Calculations on Sr$_{2}$CaLa$_{2}$Ti$_{3}$O$_{12}$ (P1) with r²SCAN yield an energy of formation of -3.5 eV per atom.

With r²SCAN, we obtain for AgAl$_{4}$ (R$\bar{3}$m) an energy of formation of 0.0 eV per atom.